We ran r²SCAN+rVV10 on the reaction Si-O + H2O → Si-OH + H-O of one molecule with one Si-O bond in glassy Al2SiO5 (at one 1.61 Å bond picked for a low product, with the attacked Si bonded to 4 O, and the leaving O to 1 Si and 1 Al at an angle of 113° to the bond, in the product) (remark: a learned potential made the glass; other bonds change too) and found that its Bader charge on Si at the site of attack is 3.23 e, its partial charge (Bader) on the leaving O is -1.42 e, its Bader charge on the O atom of the molecule is -1.52 e and its q_Bader(transferred H) is 0.64 e.
We ran r²SCAN+rVV10 on the reaction Si-O + HF → Si-F + H-O of one molecule with one Si-O bond in FSG (SiOF) with 7 at.% F (modeled as Si36F8O68) (initial adsorbate-free structure, one representative bond, r = 1.62 Å, attacked atom Si (neighbors O ×4), leaving atom O (neighbors Si ×2, bond angle 142°)) (remark: the glass is a bond-switching model) and found that its Bader charge on Si at the site of attack is 3.28 e and its partial charge (Bader) on the leaving O is -1.63 e.
We ran r²SCAN+rVV10 on the reaction Si-N + HF → Si-F + H-N of one molecule with one Si-N bond in glassy Si2N2O (at one 1.75 Å bond picked for a low transition state, with the attacked Si bonded to 4 N, and the leaving N to 3 Si at angles of 115° and 154° to the bond, before the molecule comes) (remark: a learned potential made the glass) and found that its Bader charge on Si at the site of attack is 3.10 e and its partial charge (Bader) on the leaving N is -2.28 e.
When the reaction Si-O + HBr → Si-Br + H-O of one molecule with one Si-O bond in organosilicate glass (SiCOH) with two methyl groups to three Si (modelled as Si27C18O45H54) (at one 1.62 Å bond picked as typical, with the attacked Si bonded to 4 O, and the leaving O to 2 Si at an angle of 139° to the bond, before the molecule comes) is calculated with r²SCAN+rVV10 (remark: the glass is a bond-switching model), the Bader charge on Si at the site of attack is 3.26 e and the partial charge (Bader) on the leaving O is -1.65 e.
When the reaction Si-O + NH3 → Si-NH2 + H-O of one molecule with one Si-O bond in organosilicate glass (SiCOH) with CH2 as a quarter of its bridges (modelled as Si32C16O48H32) (at one 1.62 Å bond picked as typical, with the attacked Si bonded to 4 O, and the leaving O to 2 Si at an angle of 144° to the bond, in the product) is calculated with r²SCAN+rVV10 (remark: the glass is a bond-switching model), the Bader charge on Si at the site of attack is 3.24 e, the partial charge (Bader) on the leaving O is -1.51 e, the Bader charge on the N atom of the molecule is -1.60 e and the q_Bader(transferred H) is 0.68 e.
When the reaction Si-N + H2O → Si-OH + H-N of one molecule with one Si-N bond in amorphous SiCN:H dielectric whose H atomic fraction is 39% (represented by Si36N22C28H54) (at one 1.75 Å bond picked for a low transition state, with the attacked Si bonded to 1 H and 3 N, and the leaving N to 3 Si at angles of 113° and 122° to the bond, in the product) is calculated with r²SCAN+rVV10 (remark: the glass is a bond-switching model), the Bader charge on Si at the site of attack is 3.04 e, the partial charge (Bader) on the leaving N is -1.95 e, the Bader charge on the O atom of the molecule is -1.46 e and the q_Bader(transferred H) is 0.41 e.
When the reaction Si-C + H2 → Si-H + H-C of one molecule with one Si-C bond in amorphous SiOCN containing 11 atomic percent hydrogen (modeled as Si40O40N18C10H14) (at one 1.84 Å bond picked as typical, with the attacked Si bonded to 1 O, 2 N and 1 C, and the leaving C to 2 H and 2 Si at angles of 106°, 113° and 114° to the bond, with the molecule beside it, before it reacts) is calculated with r²SCAN+rVV10 (remark: the glass is a bond-switching model), the Bader charge on Si at the site of attack is 3.07 e, the partial charge (Bader) on the leaving C is -1.52 e, the QTAIM charge of the molecule's attacking H atom is -0.01 e and the q_Bader(transferred H) is 0.02 e.
When the reaction Si-C + NH3 → Si-NH2 + H-C of one molecule with one Si-C bond in amorphous SiCN:H dielectric whose H atomic fraction is 21% (represented by Si46N32C26H28) (at the saddle point for one representative bond, initial d(Si–C) = 1.9 Å, attacked Si bound to 2 N + 2 C, leaving C to 2 H + 2 Si, initial angles to the bond at C = 107°, 110°, 112°) is calculated with r²SCAN+rVV10 (remark: the glass is a bond-switching model; the highest of 2 saddles; a higher saddle may lie on the way), the Bader charge on Si at the site of attack is 2.98 e, the partial charge (Bader) on the leaving C is -1.15 e, the Bader charge on the N atom of the molecule is -1.56 e and the q_Bader(transferred H) is 0.48 e.
We ran r²SCAN+rVV10 on the reaction Si-O + HCl → Si-Cl + H-O of one molecule with one Si-O bond in glassy SiO2 (reactant state with the molecule at the site, one scissile bond of 1.62 Å picked for a low-energy TS, attacked Si centre bearing 4 O, departing O bearing 2 Si at 128° to the scissile bond) (remark: a learned potential made the glass) and found that its Bader charge on Si at the site of attack is 3.26 e, its partial charge (Bader) on the leaving O is -1.62 e, its Bader charge on the Cl atom of the molecule is -0.32 e and its q_Bader(transferred H) is 0.33 e.
We ran r²SCAN+rVV10 on the reaction Si-O + H2 → Si-H + H-O of one molecule with one Si-O bond in amorphous SiO2 with one OH group to six Si (modelled as Si36O75H6) (at one 1.63 Å bond picked for a low transition state, with the attacked Si bonded to 4 O, and the leaving O to 2 Si at an angle of 138° to the bond, at the transition state) (remark: the glass is a bond-switching model) and found that its Bader charge on Si at the site of attack is 3.22 e, its partial charge (Bader) on the leaving O is -1.54 e, its QTAIM charge of the molecule's attacking H atom is -0.48 e and its q_Bader(transferred H) is 0.44 e.
When the reaction Si-Si + NH3 → Si-NH2 + H-Si of one molecule with one Si-Si bond in Si40C44H60 model of a-SiC:H at 42 at% H (at one 2.31 Å bond picked as typical, with the attacked Si bonded to 1 H, 2 C and 1 Si, and the leaving Si to 2 C and 2 Si at angles of 103°, 113° and 114° to the bond, in the product) is calculated with r²SCAN+rVV10 (remark: the glass is a bond-switching model), the Bader charge on Si at the site of attack is 2.86 e, the partial charge (Bader) on the leaving Si is 2.09 e, the Bader charge on the N atom of the molecule is -1.61 e and the q_Bader(transferred H) is -0.68 e.
We ran r²SCAN+rVV10 on the reaction Si-CH3 + H2O → Si-OH + CH4 of one molecule with one Si-CH3 bond in carbon-doped oxide (SiCOH) with one CH3 per Si (amorphous Si22C22O33H66 model) (at one 1.84 Å bond picked for a low transition state, with the attacked Si bonded to 3 O and 1 C, and the leaving C to 3 H and 1 Si at angles of 111°, 111° and 112° to the bond, before the molecule comes) (remark: the glass is a bond-switching model) and found that its Bader charge on Si at the site of attack is 3.14 e and its partial charge (Bader) on the leaving C is -0.73 e.
We ran r²SCAN+rVV10 on the reaction Si-O + H2O → Si-OH + H-O of one molecule with one Si-O bond in glassy Hf2Si2O5N2 (at one 1.7 Å bond picked as typical, with the attacked Si bonded to 3 O and 1 N, and the leaving O to 2 Si and 1 Hf at angles of 121° and 127° to the bond, in the product) (remark: a learned potential made the glass; other bonds change too) and found that its Bader charge on Si at the site of attack is 3.17 e, its partial charge (Bader) on the leaving O is -1.49 e, its Bader charge on the O atom of the molecule is -1.44 e and its q_Bader(transferred H) is 0.69 e.
When the reaction Si-N + H2S → Si-SH + H-N of one molecule with one Si-N bond in a-SiN:H with 20 at.% H (Si44N62H26 model) (at one 1.77 Å bond picked as typical, with the attacked Si bonded to 1 H and 3 N, and the leaving N to 3 Si at angles of 106° and 126° to the bond, at the transition state) is calculated with r²SCAN+rVV10 (remark: the glass is a bond-switching model; other bonds change too; the highest of 2 saddles; a higher saddle may lie on the way), the Bader charge on Si at the site of attack is 2.92 e, the partial charge (Bader) on the leaving N is -2.07 e, the Bader charge on the S atom of the molecule is -0.61 e and the q_Bader(transferred H) is 0.44 e.
When the reaction Si-O + H2O → Si-OH + H-O of one molecule with one Si-O bond in amorphous Si4O5N2 (at one 1.62 Å bond picked as typical, with the attacked Si bonded to 4 O, and the leaving O to 2 Si at an angle of 128° to the bond, at the transition state) is calculated with r²SCAN+rVV10 (remark: a learned potential made the glass; the highest of 2 saddles), the Bader charge on Si at the site of attack is 3.26 e, the partial charge (Bader) on the leaving O is -1.53 e, the Bader charge on the O atom of the molecule is -1.40 e and the q_Bader(transferred H) is 0.65 e.
We ran r²SCAN+rVV10 on the reaction Si-C + HBr → Si-Br + H-C of one molecule with one Si-C bond in amorphous SiBCN containing 8 atomic percent hydrogen (modeled as Si28B24N54C8H10) (at one 1.89 Å bond picked for a low transition state and as typical, with the attacked Si bonded to 2 N and 2 C, and the leaving C to 1 B and 3 Si at angles of 81°, 103° and 115° to the bond, before the molecule comes) (remark: the glass is a bond-switching model) and found that its Bader charge on Si at the site of attack is 2.94 e and its partial charge (Bader) on the leaving C is -2.74 e.